Computed values

non-crystalline Si3N4 with surface concentrations [NH2] = 4.3 nm⁻² and [NH] = 4.3 nm⁻², etch step (*N)3Si(NH2) + HF(g) + H2O(g) → (*N)2SiF(NH2) + *NH + H2O(g) (HF breaking the Si-N back bond, with H2O as the proton's relay), Si site with initial Si-N bond lengths of 1.72, 1.75, 1.77 and 1.77 Å, cleavage of the 1.77 Å bond, 1.16 nm² surface cell / HSE06-D3(BJ)//r2SCAN+rVV10 with a ωB97M-V cluster correction (remark: not checked against measurements; one patch of a glass that a learned potential made; one site of one small amorphous model; the surface is metastable, as it has a lower form) / co-adsorption energy of the two reactant molecules (negative if bound) -1.21 eV
α-cristobalite SiO2(101) with 4.9 single silanols per nm², reaction O-AlMeCl* + H2O + H2O → O-AlCl(OH)* + CH4 + H2O (co-reactant's ligand exchange; following O-H* + AlMe2Cl → O-AlMeCl* + CH4; the grafted Al is bonded to one O and one OH of the surface), 1.63 nm² cell / HSE06-D3(BJ)//r2SCAN+rVV10 (remark: not checked against measurements) / co-adsorption energy of both molecules before reaction, negative if bound -1.69 eV / net reaction energy including product desorption, from separated reactants to separated products -0.68 eV / ΔE_rxn from the separated reactants to the separated products, at the most favourable site found -1.51 eV / reaction energy from separated reactants to adsorbed products, before desorption -2.39 eV / total desorption energy for the two gaseous byproducts 1.71 eV
Si(100)-(2×1), with one H on each dimer atom, etch step (*Si)2Si(OH)2 + H2O(g) + H2O(g) → (*Si)Si(OH)3 + *SiH + H2O(g) (H2O breaking the Si-Si back bond, with a second H2O as the proton's relay; once the site has reacted with 1 H2O), 1.18 nm² cell / rev-vdW-DF2//r2SCAN+rVV10 (remark: not checked against measurements) / co-adsorption energy of both molecules before reaction (negative if bound) -1.00 eV / reaction energy ΔE = E(separated products) − E(separated reactants) -0.77 eV / reaction energy from the separated reactants to the adsorbed products, before desorption -0.98 eV / E_des(product) 0.22 eV